According to optPBE-vdW, ZnNi4 (No. 87) has a magnetic moment of 0.23 Bohr magnetons per atom.